First-principles data

orthorhombic AuCOBr in Pmn21, No. 31, in the unit cell of CuCOBr | HSE06+D3 | ⟨dNN⟩: 1.686 Å | mean first-shell distance ⟨R⟩ for the Au site: 1.898 Å
trigonal ordered ZnS0.25Se0.75 in P3m1, No. 156, P = 4.5 GPa | r²SCAN | V/N: 21 A^3/atom
hexagonal La2PtRhP2 in P-6m2, No. 187 | MS2 | V/N: 21 A^3/atom
orthorhombic CaCdHgF6 in Imm2, No. 44 | GGA-PBEsol (remark: doubtful) | hole conductivity effective mass (directional harmonic mean): 3.234 m₀
TeO2 in C2, -1.5% biaxial strain in the (100) plane | HISS | computed electronic band gap: 5.0 eV [measured: unstrained TeO2 (amorphous): optical gap = 3.79 eV (bulk glass)]
tetragonal KAuS2 in P4/mbm, No. 127 | r²SCAN | heat of formation: -0.7 eV per atom
cubic Li2AgSn in Fm-3m, No. 225 | r²SCAN | DOS near EF (about ±0.2 eV): 0.277 states/eV per atom | mean Fermi speed: 10.96 10⁵ m/s | ħω_p (directional average): 7.154 eV | orientation-averaged ρλ product: 10.54 10⁻¹⁶ Ω m²
beta-SrCN2 in R-3m, +1.8% shear strain between [11-20] and [0001] | GGA-PBEsol | computed minimum direct energy gap: 4.206 eV
trigonal La3C2 in P-3m1, No. 164 | MACE-MPA-0 (machine-learned potential) | lowest q = 0 optical phonon frequency ν_opt (minus sign if imaginary): 47.12 cm⁻¹
tetragonal NbWRu6Si4 in I4/mmm, No. 139, uniaxial strain ∥ [001]: -0.5% | GGA-PBEsol | lowest q = 0 optical phonon frequency ν_opt (minus sign if imaginary): 68.83 cm⁻¹
trigonal Li2SrCaBi2 in P-3m1, No. 164 | r²SCAN | average electron effective mass: 0.38 m₀
orthorhombic BaPdSe in Cmcm, No. 63 | r²SCAN | V/N: 26 A^3/atom
L10 InMg | r²SCAN | DOS near EF (about ±0.2 eV): 0.369 states/eV per atom | ħω_p (directional average): 9.660 eV | ħω_p,ab: 9.851 eV | unscreened plasma frequency along c: 9.268 eV | orientation-averaged ρλ product: 7.954 10⁻¹⁶ Ω m² | basal-plane resistivity scaling figure of merit (ρ0λ): 7.726 10⁻¹⁶ Ω m²
triclinic Ag2Ge2Si2As5P in P1, No. 1 | r²SCAN | K0: 70 GPa
rhombohedral ScGa2Al2N5 in R3m, No. 160, biaxial ε∥ = +1%, (0001) plane | GGA-PBEsol (remark: without LO-TO splitting) | ω_max(Γ): 774 cm⁻¹
ZrNi5 in Cmmm | EAM (force field) | lowest q = 0 optical phonon frequency ν_opt (minus sign if imaginary): 128.3 cm⁻¹